BLYP+U run on NiHgF3 in #221, ferromagnetic (001) sheets with alternating magnetization finished: theoretical band gap = 0.00 eV
DFT-r2SCAN run on Mo6SbS8 in #148, under biaxial strain of +4.5% in the (0001) plane finished: strain normal to the (0001) plane = -1.793 %
DFT-PBEsol run on InAlP2 in #115, +0.5% [001] uniaxial strain finished: lowest optical phonon at the zone centre (negative if imaginary) = 96.74 cm⁻¹, mean electronic relative permittivity = 9.550
DFT-r2SCAN run on Ge2Bi2STe4 in Cm finished: mean distance from the Bi site to its 6 nearest neighbours = 3.101 Å